Formula; Space group; Case; Functional; Remark; Result
beta-Si₃N₄; P6₃/m, hexagonal; Si-site Pt (Pt_Si), charge 0; r²SCAN; -; "Bader charge on a single N atom at 1.9 Å from the defect centre -1.75 e; average net Bader charge of 2 nitrogen atoms at a distance of 2.0 Å from the defect centre -1.88 e; Bader charge on a single N atom at 2.1 Å from the defect centre -1.87 e; Bader charge on a single N atom at 2.5 Å from the defect centre -2.16 e; Bader charge on a single Si atom at 2.7 Å from the defect centre 3.08 e; average net Bader charge of 2 silicon atoms at a distance of 2.9 Å from the defect centre 3.08 e"
AlN; -; N-on-Al antisite (N_Al), charge 0, atom: N with 3 N at 1.54 to 1.57 Å, part of the defect; r²SCAN; -; "ground-state partial charge on nitrogen from Bader analysis -0.21 e; change in N Bader charge relative to the perfect crystal 2.19 e"
α-cristobalite SiO₂(101) slab with single (Q3) silanols at a coverage of 4.9 nm⁻²; -; "N atom (in C6H18N3Sn; bonded to 2 C and Sn; accepting an H bond from O; one of 2 alike) of the adsorbed product of the step O-H* + Sn(NMe2)4 → O-Sn(NMe2)3* + HNMe2, coverage 0.61 per nm²"; r2SCAN on r2SCAN+rVV10 geometries; the product may have lower forms; "initial-state Bader charge of N (no core hole) -1.25 e; Bader charge on core-ionised N, counting the hole's positive charge -1.19 e; Bader electrons gained by the adsorbate upon core-hole creation (overestimates the charge transfer) 0.14"
clean m-HfO₂(1̄11); -; "N atom (bonded to 2 H and C, and to Hf of the surface; donating an H bond to O) of intact adsorbed aniline, coverage 0.76 per nm²"; r2SCAN on r2SCAN+rVV10 geometries; -; "initial-state Bader charge of N (no core hole) -1.29 e; Bader charge on core-ionised N, counting the hole's positive charge -1.28 e; Bader electrons gained by the adsorbate upon core-hole creation (overestimates the charge transfer) 0.17"
GaN; -; N-site P neighboring N-site P (P_N–P_N), charge 0, atom: N with 4 Ga at 1.92 to 1.95 Å, 3.3 Å from the defect; r²SCAN; -; "ground-state partial charge on nitrogen from Bader analysis -1.60 e; change in N Bader charge relative to the perfect crystal 0.01 e"